DFT results

formula & symmetry & functional & result \\
\hline
Fe$_2$Ni & Immm & r2SCAN meta-GGA & Fermi-level density of states 0.53 per eV per atom \\
Ba$_2$Eu$_2$Sb$_2$O & I4/mmm & r²SCAN+rVV10 & average QTAIM atomic volume of Ba 30.4 Å3; average QTAIM atomic volume of Eu 20.5 Å3; average QTAIM atomic volume of Sb 51.6 Å3; average QTAIM atomic volume of O 15.5 Å3 \\